First-principles data

We ran r2SCAN+U on double perovskite Ba2NiMoO6 and found that its lattice-mismatch strain for the best symmetry-conserving match to an α-Al2O3(0001) substrate is 13.4 %, its minimal coincident interface area (MCIA) with sapphire(0001) within 2% strain is 85 Å², its misfit strain for the best simple symmetry-preserving match to Co(0001) is 13.4 % and its in-plane strain ε at the optimal simple epitaxial match with sapphire(0001) is 13.4 %.